DFT results

[DFT (r2SCAN)] NbMo8 (I4/mmm), (110) surface, 6.7 Å film: N(E) within ~0.2 eV of EF = 0.962 states/eV per atom
[optB88-vdW] Co3Ni (Pmmn, #59), (100) face, 11.9 Å thin film: magnetic moment = 1.40 μ_B/atom